Computed values

Crystal, Symmetry, System, Theory, Remark, Result, lab value
orthorhombic ordered W0.25Mo0.75S2, "Imm2, no. 44", "neutral S interstitial (S_i), 24-atom host supercell", HSE06@PBE, -, theoretical width of the largest electronic gap close to EF 0.994 eV; theoretical occupied-unoccupied gap 0.994 eV, -
rock-salt TlBr, "Fm-3m, no. 225", -, GGA-PBEsol, -, theoretical bandgap energy 1.84 eV, "TlBr (CsCl type, Pm-3m): band gap = 2.68 eV"
Mg6GaSb, Pmm2, -, rSCAN, -, DOS within ~0.4 eV of EF 0.406 states/eV per atom, -
BaSrBiCl, P4/mmm, "(110) surface, 13.2 Å film", PBE+D3(BJ), doubtful: it includes the strain energy of another functional's geometry, specific surface energy 0.34 J/m², -